formula	space group	case	theory	VBM depth below vacuum [eV]
Ge2N2O	Cmc21	(010) surface, 11.7 Å film	PBE+D3(BJ)	6.6